Computed values

crystal  space group  case  theory  remark  result
copper at the [1-10] tilt Σ3 (112) symmetric coincidence-site-lattice grain boundary in BCC Mo  -  Γ = 1/0.73 atoms/nm²  r2SCAN  not checked against measurements  E(solute at its as-cleaved free-surface site) − E(solute on a substitutional site in bulk Mo) -1.08 eV
Al adatom on Al/Cu-terminated D513 Cu2Al3(10-10)  -  bulk-truncated surface, most stable termination  r2SCAN  this method missed its lab check on pure metals' adatoms; this ideal face wouldn't be stable in equilibrium  diffusion barrier Em along [010] 1.18 eV; Em⊥, migration barrier perpendicular to the [010] direction 0.69 eV
amorphous Si3N4 with 4.3 NH2 and 4.3 NH per nm²  -  tricarbonyl(2,3-dimethylbutadiene)ruthenium adsorbed on a full inhibitor layer of acetic acid (bound by AcOH + NH2* → C2H3O2* + NH3; 4.3 per nm²), less one molecule per cell,, 1.16 nm² cell, gas at 10 Pa  transition-state theory on rev-vdW-DF2//r2SCAN+rVV10  not checked against measurements; one patch of a glass that a learned potential made; the slab has a lower form; with estimated vibrations  log10 θeq of the intact molecule at 250 °C, neglecting reactions -8.8
B1 MgO with 1 substitutional Be on the Mg sublattice per 16-formula-unit supercell  -  (111) film at -1% biaxial strain, space group Cm, pseudocubic axes a ≤ b ≤ c  LDA  not checked against measurements; includes local shifts around the defects  mean Mg polar displacement ⟨ua⟩ 0.015 Å; site-averaged Mg polar displacement δb 0.015 Å; avg. Mg polar shift ∥ c 0.015 Å; polarization P from ionic displacements and formal charges 10.1 μC cm⁻²
adsorbate-free Ru(0001)  -  band of the C-H stretch of CH2 bonded to C and three Ru (the higher in wavenumber of 2 such; one mode per cell) at the reacting site before the step Et* + H* → C2H6 (earlier: C2H6 dissociates at a bond to H), cell covering 1.0 square nanometres  r2SCAN+rVV10  -  average length of the stretching bonds 1.153 Å; interatomic force constant along the bond axis, from the Cartesian Hessian 17.2 eV/Å²
gas-phase dissociation SiMe2Cl⁺ → SiMe2 + Cl⁺  -  -  ωB97M-V//ωB97X-D3(BJ)  not checked against measurements  dissociation energy at 0 K 10.11 eV
ordered Hf0.5Zr0.5O2  Pc  Cu substitutional on Hf, polar orthorhombic phase, Hf and Zr in alternate (001) planes, charge -2, spin 1/2, about C1 symmetry, nucleus: Zr with 7 O at 2.02 to 2.37 Å, 3.62 Å from the atom with the most spin  PBEsol on HSE06 geometries  hardly checked against measurements for such a metal; the isotropic part lacks core polarization  ⁹¹Zr anisotropic hyperfine coupling constant b (A∥ = a + 2b) -0.46 MHz
amorphous In2O3  -  In atom (bonded to 5 O; 3.95 Å from the defect) at an O vacancy holding one H (charge +1; as H on metal; the missing O was bonded to 4 In; nearest metals In at 2.0 Å, In at 2.5 Å, In at 2.6 Å, In at 3.0 Å and In at 3.7 Å)  LAK on r2SCAN geometries  such values missed their lab check, which had only other elements; a learned potential made the glass  ¹¹⁵In NMR quadrupolar coupling parameter C_Q -283 MHz
monoclinic hafnium dioxide  P2_1/c  Zr substitutional on Hf, neutral defect, directionally averaged  r2SCAN + T-matrix and Boltzmann transport  this method missed its lab check; the host's anharmonic force constants fit less well than usual  n_defect for a 10% reduction in κL at 300 K 3.5e+20 cm⁻³
zinc-blende GaAs  F-43m  interstitial H, charge +1, no free-carrier scattering  HSE06 (partly with r2SCAN force constants) + T-matrix and Boltzmann transport  the same calculation in r2SCAN missed its lab check on dopants that give free carriers; the defect's scattering is probably a little low; from a small supercell, whose images affect the defect strongly; rough, as an atom is too loosely held to be harmonic  lattice thermal conductivity (LTC) with 1 × 10^17 defects/cm^3 at T = 300 K 46.1 W/m-K; kL (300 K, defect conc. 1e18 cm⁻³) 45.6 W/m-K; lattice heat conductivity for 1 × 10¹⁹ defects per cubic centimeter at 300 K 41.5 W/m-K; κL at 300 K with 1 × 10²⁰ defects/cm³ 28.1 W/m-K; κph (T = 300 K, n_def = 1 × 10²¹ cm⁻³) 11.9 W/m-K
fluorinated wurtzite ZnO(0001), with 5.6 bridging F per nm²  -  band of the symmetric Zn-F stretch of F bonded to three Zn (mixed with the motion of the slab's own bonds; 6 modes per cell), cell covering 1.1 square nanometres  r2SCAN+rVV10  such values missed their lab check in r2SCAN+rVV10; the slab has an unscreened polarization field; less sure, as it couples to atoms that were held  position of the band's lowest-lying mode in the harmonic approximation 332 1/cm; position of the band's highest-lying mode in the harmonic approximation 365 1/cm
gaseous CH2Br2⁻  -  doublet, in loosely held pieces, anion of: dibromomethane  ωB97X-D3(BJ)  -  C Hirshfeld charge -0.14 e; Hirshfeld charge q(H) per atom 0.04 e; Hirshfeld q_min(Br) -0.86 e; highest Hirshfeld charge on any Br atom -0.08 e; Hirshfeld spin density on C 0.75; Hirshfeld spin population on each H atom 0.04
Cl-atom loss on electron ionization of gaseous SeHCl (products: SeH⁺ + Cl + 2 e⁻)  -  -  r2SCAN-D4//ωB97X-D3(BJ)  not checked against measurements  thermodynamic threshold (T = 0 K) 12.35 eV
an isolated pair of neutral Mg and Mo atoms  -  lowest electronic state found, classical scattering by the repulsive part of the potential, by centre-of-mass energy  scalar-relativistic CCSD(T)  not checked against measurements; less sure, as one determinant describes the pair poorly  MTCS at 100 eV 3.68 Å²; MTCS at 300 eV 2.08 Å²; MTCS at 1000 eV 1.00 Å²; MTCS at 3000 eV 0.475 Å²
self-diffusion of copper along the Σ5 (310)[001] symmetric tilt boundary in fcc copper  -  -  PBEsol  the same calculation in r2SCAN missed its lab check  energy barrier for copper-vacancy migration parallel to [001] 0.49 eV; energy barrier for copper-vacancy migration parallel to [1-30] 0.58 eV; Em(Cu_i) along [001], self-interstitial 0.31 eV; Em(Cu_i) along [1-30], self-interstitial 0.73 eV
reaction AlCpCl2* → AlCpCl* + Cl* on Al-terminated Al3Ti(110)  -  -  harmonic transition-state theory on r2SCAN+rVV10//rev-vdW-DF2  the same calculation in rev-vdW-DF2 missed its lab check on barriers  log10 k_fwd (s⁻¹) at 200 °C 10.8; log10 k_fwd (s⁻¹) at 300 °C 11.2; log10 k_fwd (s⁻¹) at 400 °C 11.4; log10 of the reverse rate constant in s⁻¹ at 300 °C, per site at unit coverages 12.3; common logarithm of the reaction probability per molecule striking the surface from the gas at 300 °C 0.0
the aqueous cleavage of the Si-N bond of Si(SiH3)(NH2)2-NHSiH3 (a cluster model of silicon-rich nitride) by F⁻  -  3 further explicit waters, etchant at 1 mol/L, associative path  r2SCAN-D4/SMD//B3LYP-D4  this method missed its lab check  Gibbs free energy of the reactant complex relative to the separated reactants at 25 °C 17.3 kJ/mol; G_rel of the 1st TS (forming Si–F bond, 25 °C, zero at separated reactants) 51.8 kJ/mol; relative Gibbs energy of intermediate 1 (adduct, 25 °C, separated reactants = 0) 28.0 kJ/mol; second-intermediate free energy referenced to the free reactants (adduct, 25 °C) 57.1 kJ/mol; Gibbs free energy of the product complex relative to the separated reactants at 25 °C -1.9 kJ/mol
gas-phase dissociative electron attachment e⁻ + Ir(allyl)(CO)2 → Ir(allyl)(CO)⁻ + CO  -  -  PBE0-D3(BJ)//ωB97X-D3(BJ)  not checked against measurements  thermodynamic threshold (T = 0 K) 1.46 eV
gas-phase reaction PH2(OMe) → PH2 + OMe  -  -  ωB97M(2)//PBE0-D3(BJ)  not checked against measurements  bond-breaking enthalpy at 298 K 335.8 kJ/mol
intermediate of the gas-phase reaction SiCl(CH3)3 + Si(NH2)4 → Si(CH3)3(NHSi(NH2)3) + HCl  -  singlet, whose only reacting bonds are the old H-N and the new Si-N; second reactant: a molecular model of an amino group; surface modeled: silicon nitride  ωB97M-V//ωB97X-D3(BJ)  not checked against measurements  relative enthalpy at 298 K (vs. separated reactants) 9.2 kJ/mol
Si3N4 on the polar planes of GaN  -  Si atom (bonded to 3 N at 1.68 to 1.73 Å and 1 Si at 2.30 Å; 2.0 Å from the defect's centre; 5.1 Å into the amorphous Si3N4 from the interface at the N face (000-1) of GaN) at an N vacancy (charge 0; spin moment 1 μB; 5.1 Å into the amorphous Si3N4 from the interface at the Ga face (0001) of GaN) in a stack  PBEsol ΔSCF on HSE06 geometries  atoms' shifts narrowly missed their lab check; one small model of the interface; includes a wider rearrangement of the stack; atoms move off their sites; the frozen core made Si's shifts 12% too large in test molecules  ΔE_init(Si 2p) relative to the mean binding energy inside defect-free a-Si3N4 -0.56 eV; final-state relaxation component of the silicon 2p photoemission shift from the average line inside the amorphous Si3N4 before the defect is introduced -0.22 eV
(100) surface of Si0.5Ge0.5 with each dimer capped by OH at silicon and H at germanium, the groups alternating sides along the row  -  surface O atom (bonded to H and Si, and to In of the adsorbate; level with the adsorbate-free surface's top heavy atom) beside reacted InMe3 (split into C2H6In (on Ge and O) and CH3 (on Si)), adsorbed at an areal density of 0.82/nm²  r2SCAN on r2SCAN+rVV10 geometries  one random arrangement of the alloy; other products may be lower  ground-state q_Bader(O) -1.47 e; net Bader charge of the core-ionized oxygen atom, core-hole charge included -0.91 e
a bilayer of GaSe-type Ga2SSe (Se-Ga-Ga-S from the bottom) on H-MoTe2 in AbA CaaC stacking  -  sites lettered from the bottom, anions in capitals, strained to a common lattice  r2SCAN+rVV10  not checked against measurements  energy relative to AbA BccB stacking 7.26 meV per unit cell; interlayer spacing d (between the facing atomic planes) 3.494 Å; Δφ (electrostatic potential in vacuum, above minus below) -131.6 mV; frequency of the shearing vibration between rigid layers 12.5 1/cm; interlayer breathing mode frequency in the rigid-layer approximation 24.4 1/cm; interlayer electron transfer (bottom to top) -1.97 ×10¹² cm⁻²
a-SiC:H (42 at.% H, Si40C44H60)  -  one HF molecule, at the bottleneck in one periodic cell, closest contact 1.24 Å between H of the gas and H of the glass, opening centred 1.34 Å from the nearest atom of the undisturbed structure  r2SCAN+rVV10  not checked against measurements; the glass is a bond-switching model  bottleneck energy of the easiest permeation path through the glass, relative to the permeant in vacuum 0.09 eV; diffusion activation energy ED (maximum along the most favourable pathway through the glass, measured from the most stable site) 0.54 eV; ΔZPE (permeation barrier) 0.05 eV
rutile SnO2  P42/mnm  -  HSE06 (partly with r2SCAN force constants)  -  phonon f_max 23.3 THz; slow S-wave velocity VS2 averaged over propagation directions 3.41 km s⁻¹; orientation-averaged fast shear wave velocity 4.44 km s⁻¹; directionally averaged longitudinal sound velocity 7.35 km s⁻¹
Si dangling bond (backed by two N and one O) with added OH near the interface of Si2N2O on Si(001)  -  3.5 angstroms inside the Si2N2O (amorphous) from interface 1  HSE06  one site in one model; the site was built around H, so may be tight; a lower structure may be missing; not checked against measurements  EB vs. free OH radical, positive if bound, constant charge 0 5.50 eV; binding energy (positive if bound) relative to a free OH radical (Fermi level at the VBM of Si) 5.50 eV; binding energy (positive if bound) relative to a free OH radical (Fermi level at mid-gap of Si) 5.50 eV; binding energy (positive if bound) relative to a free OH radical (Fermi level at the CBM of Si) 5.50 eV
α-quartz silicon(IV) oxide  -  S substitutional on O next to a B substitutional on Si, charge 0, C1 symmetry, local vibrational mode: the highest of 4, mainly a stretch of O-B  r2SCAN  -  KE(defect B)/KE(mode) 0.45; squared amplitude of the normalised mass-weighted eigenvector on one O atom at a distance of 1.37 Å from the defect B 0.34; squared amplitude of the normalised mass-weighted eigenvector on one O atom at a distance of 1.38 Å from the defect B 0.03; tilt of the defect B atom's oscillation direction away from the c-axis 47 °
a free-standing (111) film of 4 cation layers cut from polar orthorhombic (Pca21) ZrO2  -  polar axis c, with 4 H2O taken up on each face and 1 × (H⁺ taken off on the positive face and H⁺ added on the negative face) per 46 Å² cell  r2SCAN+rVV10  not checked against measurements  ⟨q_Bader⟩ of cations in cation layer 1 (numbered from the surface that P points to) 2.68 e; ⟨q_Bader⟩ of cations in cation layer 2 (numbered from the surface that P points to) 2.68 e; ⟨q_Bader⟩ of cations in cation layer 3 (numbered from the surface that P points to) 2.68 e; ⟨q_Bader⟩ of cations in cation layer 4 (numbered from the surface that P points to) 2.68 e
amorphous In-Ga-Zn-O (In:Ga:Zn = 4:1:1)  -  O atom (of a hydroxyl; neighbours In at 2.16 Å (which has 5 O), In at 2.18 Å (5 O); H at 0.982 Å; 0.98 Å from the defect) at an O vacancy holding two H (charge +2; as one H on metal and a hydroxyl; the missing O was bonded to 3 In and 1 Ga; nearest metals In at 2.2 Å, In at 2.2 Å, In at 2.3 Å, Ga at 2.4 Å and In at 3.1 Å)  r2SCAN ΔSCF  a learned potential made the glass; without the cell's charged background, about 0.2 eV higher per unit of positive charge  O 1s core-level binding energy shift relative to the O average in the defect-free film 1.24 eV
Si(100)-(2×1), with one NH2 and one H on each dimer, and every NH2 on the same side of the row  -  band of the symmetric N-H stretch of NH2 bonded to Si (3 modes per cell) at the reacting site before the step N-H* + SiMe3(NMe2) → N-SiMe3* + HNMe2, 1.2 nm² cell  r2SCAN+rVV10  -  harmonic vibrational frequency (intensity-weighted average) 3479 1/cm; anharmonic frequency (Morse estimate) 3320 1/cm; ω_harm (D in place of H) 2515 1/cm
scandium trialuminide  Pm-3m  solute In atoms, element-rich limits at μi = μi(pure element) or where a vacancy formation energy reaches zero, other compounds neglected  PBEsol on r2SCAN geometries  the same calculation in r2SCAN missed its lab check  Q (V_Al mechanism, equilibrium, Al-rich, from the most stable site) 2.46 eV; Sc-rich equilibrium activation enthalpy of diffusion via V_Al, with its most stable site as the zero of energy 1.83 eV
tetragonal P42/nmc phase of Hf0.5Zr0.5O2 with Gd (6.25% of cation sites) and Ga (6.25% of cation sites), charge-balanced by vacancies on 3.12% of the O sublattice  -  σ = 0, single SQS configuration, Hf14Zr14Gd2Ga2O62  r2SCAN+rVV10  -  Gd effective coordination number 7.9; mean interatomic distance from Gd to its bonded neighbors 2.352 Å; Hf effective coordination number 6.7; mean interatomic distance from Hf to its bonded neighbors 2.135 Å; Zr effective coordination number 6.6; mean interatomic distance from Zr to its bonded neighbors 2.145 Å